Computed values

Within DFT-PBEsol, the (001) surface of HfCuGe in I4/mmm (6.7 Å film) is found to have a ⟨dNN⟩ of 2.646 Å, a slab thickness d between the centres of the outermost atoms of 4.162 Å and a closest atom–atom distance of 2.645 Å.
Within DFT (LDA), the (010) surface of PdPTe in Cm (3.6 Å film) is found to have a ⟨dNN⟩ of 2.306 Å, a slab thickness d between the centres of the outermost atoms of 3.051 Å and a closest atom–atom distance of 2.242 Å.
Within DFT-PBE, a (111) surface slab of indium metal (ca. 10 Å thick) (remark: doubtful) is found to have a density of states within about 0.2 eV of the Fermi energy of 0.379 states/eV per atom.
The (10-10) face of SnSi3 in P-3m1, trigonal (14.0 Å slab, dangling bonds saturated with H) was studied in DFT (LDA) (remark: doubtful: it includes the strain energy of another functional's geometry), where its surface formation energy with respect to the bulk and H2 molecules equals -0.003 J/m^2.
Si3CGe2 in P3m1, trigonal (ε_biaxial = +2.25%, strain plane (0001) in the ordered-cell basis) was studied in DFT (LDA), where its density of states within about 0.4 eV of the Fermi energy equals 0.130 states/eV per atom.
Within DFT-PBE, SnAlMg6 in P-6m2, hexagonal is found to have a unit-cell parameter a of 6.274 Å and a unit-cell edge length c of 5.142 Å.
1T-HfSe2 in P-3m1 was studied in PBE+D3(BJ), where its average volume per atom equals 24.2 Å³/atom.
Within optB86b-vdW, Ta_Mo^{0} (site 1 of 2) in Mo2WTaS8 in Pmm2, orthorhombic (24 atoms/cell) is found to have a density of states within about 0.4 eV of the Fermi energy of 0.308 states/eV per atom.
In_Nb in MoNbS4 in P-6m2, hexagonal (sublattice concentration 1/4) was studied in PBE+D3(BJ), where its energy of substitution equals 4.27 eV.
Within DFT (LDA), an isolated sheet of SnZrS4 in C2/m, monoclinic (2 monolayers) is found to have a density of states within about 0.2 eV of the Fermi energy of 0.129 states/eV per atom.
N_O in argutite (germanium(IV) oxide) (sublattice concentration 1/16) was studied in DFT-r2SCAN, where its energy of substitution equals 4.36 eV.
Within MACE-MPA-0 (machine-learned potential), InAl3N4 in P-43m, cubic is found to have a Hill shear modulus of 98.87 GPa, an E_VRH of 251.9 GPa, an enthalpy of mixing ΔH_mix from the F-43m end members InN and AlN of 46.20 meV atom⁻¹, a VRH Poisson's ratio of 0.274, a Vickers hardness (empirical model) of 14.93 GPa and a longitudinal wave velocity of the polycrystalline aggregate of 8.470 km/s.
The (11-20) surface of InAlSb2 in R3m (11.1 Å film) was studied in HSE06@PBE, where its valence band maximum below the vacuum level equals 4.95 eV.
Within DFT (LDA), Va_Al^{0} (next to 4 As) in Al3PAs2 in I-4m2, tetragonal (30 atoms/cell) is found to have a calculated largest energy gap near the Fermi level of 1.105 eV and a calculated E_gap (HOMO-LUMO) of 0.000 eV.
The (110) face of B2 FeCo in Pm-3m, cubic (4.0 Å thick film) was studied in DFT-PBE, where its density of states within about 0.2 eV of the Fermi energy equals 0.738 states/eV per atom, its near-EF spin polarization equals -58.94 % and its largest single-site spin moment (m_max) equals 2.894 Bohr magnetons.
Within DFT-HSE06, the (110) face of lithium alanate in P-43m, cubic (11.3 Å thick film) is found to have an electron affinity (EA) of 2.95 eV.
NiPtSi2 in Pmc21, orthorhombic was studied in DFT-PBEsol, where its density of states within about 0.2 eV of the Fermi energy equals 0.231 states/eV per atom.
An isolated sheet of VTa3Se8 in C2/m, monoclinic (1-layer) was studied in PBE+D3(BJ), where its magnetic moment per atom equals 0.06 μ_B/atom.
PbNaLi2 in Fm-3m, cubic was studied in AM05, where its calculated E_gap equals 0.00 eV.
Within DFT-PBEsol, Bi substituting for Si in TiSiO4 in F-43m (1 in 4) is found to have a mean distance between the dopant and its 4 nearest neighbours of 2.094 Å and a per-atom volume change ΔV/V0 of -4.008 %.
P substituting for Ge (site 6 of 6) in SnSi2Ge3 in Cm (1 in 18) was studied in DFT-PBE (remark: doubtful: it includes the strain energy of another functional's geometry), where its energy of substitution equals 0.53 eV.
The (110) face of calcium boride in Pm-3m, cubic (14.7 Å thick film) was studied in PET-OMat-S+D3(BJ) (machine-learned potential), where its γ_surf equals 3.19 J/m^2.
NiCoV2Si2 in P-4m2, tetragonal was studied in DFT-PBE, where its magnetic moment per atom equals 0.12 μ_B/atom.
The (0001) face of C40 tantalum disilicide (11.0 Å thick film) was studied in DFT-PBE, where its γ_surf equals 2.35 J/m^2.
TiSi3O8 in Immm, orthorhombic was studied in DFT-PBEsol, where its unit-cell parameter a equals 5.539 Å, its length of lattice vector b equals 6.047 Å and its unit-cell edge length c equals 6.150 Å.
Within DFT-PBE, FeIn2S4 in Fd-3m is found to have a density of states within about 0.4 eV of the Fermi energy of 0.373 states/eV per atom, a near-EF spin polarization of -96.86 % and a largest single-site spin moment (m_max) of 3.258 Bohr magnetons.
A neutral N vacancy (site 2 of 3) in AlB5N3P3 in Cm (36-atom cell) was studied in PBE+D3(BJ), where its largest atomic shift in the host crystal equals 0.670 Å.
Within AM05, phenacite-type trigermanium tetranitride is found to have a calculated E_gap of 1.79 eV.
Within DFT-PBE, Ni9PtCo2 in P-3m1, trigonal is found to have a magnetic moment per atom of 0.79 μ_B/atom.
Within r2SCAN+rVV10, O_i^{0} in Mo3WSe8 in P-6m2, hexagonal (36-atom supercell, referenced to the pure elements) (remark: doubtful: it includes the strain energy of another functional's geometry) is found to have an energy of formation of 0.23 eV.
Within DFT-PBE, Va_Te^{0} (site 5 of 6) in a sheet of Bi3SbTe6 (20 atoms/cell) (remark: doubtful) is found to have a valence band maximum below the vacuum level of 4.76 eV.
Within RPBE, Fe4MnTa in P63mc, hexagonal is found to have a density of states within about 0.4 eV of the Fermi energy of 1.135 states/eV per atom, a near-EF spin polarization of -7.10 % and a largest single-site spin moment (m_max) of 2.966 Bohr magnetons.